## isolated slab of 6 cation layers cleaved from bulk rutile TiO2 (P42/mnm) along the (110) plane, 2×1 surface cell, unpassivated surfaces, 1 Be_Ti and 1 V_O per 38 Å² supercell, dopants in the central layers of the slab
LDA on r²SCAN+rVV10 geometries results
remark: not checked against measurements
solution energy (taking up wurtzite BeO and giving off rutile TiO2): 2.049 eV per Be
absolute change in vacuum-level offset upon doping: 0.07 eV

## 7-cation-layer free-standing (0001) slab of hexagonal wurtzite ZnO (P63mc), 2×2 surface cell, positive face with 2 OH⁻ added, negative face with 2 H⁺ added, 1 Be replacing Zn per 36 Å² cell, located in the middle layers
one-shot HSE06 on r²SCAN+rVV10 orbitals and geometries results
remark: not checked against measurements
solution energy (taking up wurtzite BeO and giving off wurtzite ZnO): 0.762 eV per Be